rutile O2Sn (space group P4_2/mnm), shear strain of +2.4% between the [001] and [100] directions by MACE-MPA-0 (machine-learned potential) → lowest zone-center optical phonon frequency (negative if imaginary) 112.1 cm-1
SiO2 (space group P6222) by DFT (PBE) (remark: doubtful) → lowest zone-center optical phonon frequency (negative if imaginary) -56.77 cm-1
CaF2 (space group Fm-3m) by DFT (PBEsol) → lowest zone-center optical phonon frequency (negative if imaginary) 253.9 cm-1, ε_∞ (isotropic average) 2.313; vs experiment: electronic permittivity = 2.056 (at visible frequencies)
OSn, ultrathin sheet, in-plane strain: -1%, biaxial by DFT (PBE) → lowest zone-center optical phonon frequency (negative if imaginary) 105.6 cm-1
WC-type NV by DFT (PBEsol) → lowest zone-center optical phonon frequency (negative if imaginary) 576.7 cm-1
InGaN2 (space group P3m1), +1.5% biaxial strain in the (0001) plane, other dimensions held by DFT-LDA → lowest zone-center optical phonon frequency (negative if imaginary) 110.3 cm-1
Al2Mg (space group Fd-3m), biaxial ε_∥ = +0.75%, (001) plane by MEAM (force field) → lowest zone-center optical phonon frequency (negative if imaginary) 124.1 cm-1
Ba2InNbO6 (space group P4/mmm), +3% biaxial strain in the (001) plane by DFT (PBEsol) → lowest zone-center optical phonon frequency (negative if imaginary) -301.3 cm-1
Ge2O3 (space group Cmcm) by rev-vdW-DF2 → lowest zone-center optical phonon frequency (negative if imaginary) -45.33 cm-1
PbF2, sheet by DFT (PBE) → lowest zone-center optical phonon frequency (negative if imaginary) 85.46 cm-1
TiSnSe4 (space group I-4m2) by MACE-MPA-0 (machine-learned potential) → lowest zone-center optical phonon frequency (negative if imaginary) -93.72 cm-1
CO8Si2Sn (space group Cmmm) by MACE-MPA-0 (machine-learned potential) → lowest zone-center optical phonon frequency (negative if imaginary) -585.1 cm-1
Al2AsGaSb2 (space group P3m1) by PET-OMat-S (machine-learned potential) → lowest zone-center optical phonon frequency (negative if imaginary) 44.71 cm-1
MgSc4CdAl2 (space group R-3m) by DFT-LDA → lowest zone-center optical phonon frequency (negative if imaginary) 89.43 cm-1
Al2GePd9 (space group P-3m1) by SevenNet-l3i5 (machine-learned potential) → lowest zone-center optical phonon frequency (negative if imaginary) -37.66 cm-1
MgO4W (space group Cmcm) by DFT (PBEsol) → lowest zone-center optical phonon frequency (negative if imaginary) 87.92 cm-1